BEEF-vdW run on TiMoSe4 (#187) finished: formation enthalpy = -0.79 eV atom⁻¹
LDA run on Cd3Sc3Sb3SeS2 (Cm) finished: formation enthalpy = -0.59 eV atom⁻¹
r²SCAN+D3(BJ) run on Sb4Se3 (#166) finished: formation enthalpy = -0.18 eV atom⁻¹
r²SCAN+rVV10+SOC run on PbSnS2 (P21/m) (remark: doubtful: it includes the strain energy of another functional's geometry) finished: formation enthalpy = -0.58 eV atom⁻¹
PET-OMAD-S (machine-learned potential) run on Hf3Zr3As3PN2 (Cm) finished: formation enthalpy = -1.36 eV atom⁻¹
SevenNet-0 (machine-learned potential) run on Li2NaZnF6 (#225) finished: formation enthalpy = -2.16 eV atom⁻¹
PBEsol run on CuTiP2 (#129) finished: formation enthalpy = -0.71 eV atom⁻¹
PBEsol run on Mg2NiAg (#225) finished: formation enthalpy = -0.14 eV atom⁻¹
RPA@r²SCAN run on LiMgPtBi (F-43m) (remark: doubtful: it includes the strain energy of another functional's geometry) finished: formation enthalpy = -0.50 eV atom⁻¹
HSE06 run on VNb2W3 (#123) finished: formation enthalpy = -0.02 eV atom⁻¹
SCAN+rVV10 run on K2BeO2 (#139) finished: formation enthalpy = -2.01 eV atom⁻¹
r2SCAN run on CsZnAs (#187) finished: formation enthalpy = -0.57 eV atom⁻¹